crystal, space group, system, theory, result, expt.
YAl3Si, P3m1, -, GGA-PBE, density ρ 3.10 g/cm^3; atomisation energy per atom 4.02 eV atom⁻¹; D(EF) 0.30 per eV per atom, -
Fe₄P₂Zr, P4₂/mnm, NM calculation, r²SCAN, density ρ 7.60 g/cm^3; atomisation energy per atom 4.88 eV atom⁻¹; D(EF) 1.024 per eV per atom, -
CuMn₃Zr₂, R-3m, -, r²SCAN, density ρ 6.84 g/cm^3; energy above the convex hull of competing phases 26 meV per atom; atomisation energy per atom 4.31 eV atom⁻¹; D(EF) 0.54 per eV per atom, -
LaLi₃Sb₂, P-3m1, -, GGA-PBE, density ρ 4.82 g/cm^3; energy above the convex hull of competing phases -37 meV per atom; atomisation energy per atom 3.30 eV atom⁻¹, -
BiCsHg, P3₁21, -, GGA-PBE, density ρ 5.85 g/cm^3; energy above the convex hull of competing phases 41 meV per atom; atomisation energy per atom 1.40 eV atom⁻¹, -
NpMoB4, Cmmm, -, r²SCAN, density ρ 9.75 g/cm^3; atomisation energy per atom 6.36 eV atom⁻¹; D(EF) 0.26 per eV per atom, -
tetragonal HfO₃Sr, -, -, GGA-PBE, density ρ 7.46 g/cm^3; energy above the convex hull of competing phases 8 meV per atom; atomisation energy per atom 6.80 eV atom⁻¹, "HfO3Sr (orthorhombic perovskite, Pnma): density 7.6 g/cm³"
Cl₆Rb₂V, I4/mmm, -, GGA-PBE, density ρ 2.72 g/cm^3; energy above the convex hull of competing phases -48 meV per atom; atomisation energy per atom 3.33 eV atom⁻¹; D(EF) 0.57 per eV per atom, -
Y3BiS6, C2/m, -, r2SCAN+rVV10, density ρ 4.26 g/cm^3; energy above the convex hull of competing phases 117 meV per atom; atomisation energy per atom 5.22 eV atom⁻¹, -
delafossite LaCuO2, R-3m, -, r2SCAN+rVV10, density ρ 5.43 g/cm^3; energy above the convex hull of competing phases 56 meV per atom; atomisation energy per atom 6.02 eV atom⁻¹, -
LiRh6P4, P-6m2, -, r²SCAN, density ρ 8.32 g/cm^3; atomisation energy per atom 5.16 eV atom⁻¹; D(EF) 0.39 per eV per atom, -
Cl₄KNbO, C2, -, r2SCAN+rVV10, density ρ 2.91 g/cm^3; energy above the convex hull of competing phases -21 meV per atom; atomisation energy per atom 4.36 eV atom⁻¹, -
CoFe2HfO6, R3, -, r2SCAN+U, density ρ 6.82 g/cm^3; energy above the convex hull of competing phases 70 meV per atom, -
brucite Mg(OH)2, P-3m1, -, vdW-DF-cx, density ρ 2.41 g/cm^3; energy above the convex hull of competing phases -14 meV per atom, density 2.39 g/cm³ (brucite)
InPt₂Th₂, P4/mbm, -, GGA-PBE, density ρ 13.22 g/cm^3; energy above the convex hull of competing phases -40 meV per atom; atomisation energy per atom 6.29 eV atom⁻¹; D(EF) 0.69 per eV per atom, -
Al₃C₂O₂Sc, P3m1, -, r²SCAN, density ρ 3.27 g/cm^3; energy above the convex hull of competing phases 110 meV per atom; atomisation energy per atom 6.09 eV atom⁻¹, -
CsTlF3, Fm-3m, -, r²SCAN, density ρ 5.96 g/cm^3; atomisation energy per atom 3.52 eV atom⁻¹, -
Mg₅Mn₂O₈, Immm, -, r2SCAN+U, density ρ 3.95 g/cm^3; energy above the convex hull of competing phases 26 meV per atom, -
B₄SiV₄, Immm, -, r²SCAN, density ρ 5.45 g/cm^3; energy above the convex hull of competing phases 93 meV per atom; atomisation energy per atom 6.08 eV atom⁻¹; D(EF) 0.43 per eV per atom, -
As₂Hg, P-3m1, -, r2SCAN+D4, density ρ 7.09 g/cm^3; energy above the convex hull of competing phases 24 meV per atom, -
Ga2S3, R3m, -, r²SCAN, density ρ 3.77 g/cm^3; energy above the convex hull of competing phases 68 meV per atom; atomisation energy per atom 3.65 eV atom⁻¹, Ga2S3 (Cc): cohesive energy 3.92 eV per atom (heats of formation); Ga2S3 (β): density 3.63 g/cm³ (300 K)
MgOsSi2, Cmcm, -, r²SCAN, density ρ 7.65 g/cm^3; energy above the convex hull of competing phases 53 meV per atom; atomisation energy per atom 5.12 eV atom⁻¹; D(EF) 0.09 per eV per atom, -
Na6Fe4O9, C2, -, r²SCAN, density ρ 3.40 g/cm^3; energy above the convex hull of competing phases 110 meV per atom; atomisation energy per atom 4.30 eV atom⁻¹, -
ZnSnNCl, Pna21, -, r²SCAN, density ρ 5.00 g/cm^3; atomisation energy per atom 3.11 eV atom⁻¹, -
V2O(PO4), I41/amd, -, r2SCAN+U, density ρ 3.92 g/cm^3; energy above the convex hull of competing phases -33 meV per atom; D(EF) 0.06 per eV per atom, -
TlReOCl5, Ama2, -, r2SCAN+rVV10, density ρ 4.63 g/cm^3; atomisation energy per atom 3.58 eV atom⁻¹, -
K₄O₆RuTi, Amm2, -, r²SCAN, density ρ 3.44 g/cm^3; atomisation energy per atom 4.62 eV atom⁻¹, -
Cu₃O₄Zn, Pc, -, r²SCAN, density ρ 6.58 g/cm^3; atomisation energy per atom 3.98 eV atom⁻¹, -
VNiB2, Pnma, -, r²SCAN, density ρ 6.37 g/cm^3; energy above the convex hull of competing phases 81 meV per atom; atomisation energy per atom 5.98 eV atom⁻¹; D(EF) 0.38 per eV per atom, -
Co₄Si₂TiV, P4/mmm, -, r²SCAN, density ρ 7.10 g/cm^3; energy above the convex hull of competing phases -2 meV per atom; atomisation energy per atom 5.28 eV atom⁻¹; D(EF) 0.30 per eV per atom, -
Ca₂Ga₂O₅, Ima2, -, r²SCAN, density ρ 4.58 g/cm^3; energy above the convex hull of competing phases 9 meV per atom; atomisation energy per atom 5.30 eV atom⁻¹, -
LaPt₅, P6/mmm, -, r²SCAN, density ρ 16.40 g/cm^3; D(EF) 0.68 per eV per atom, -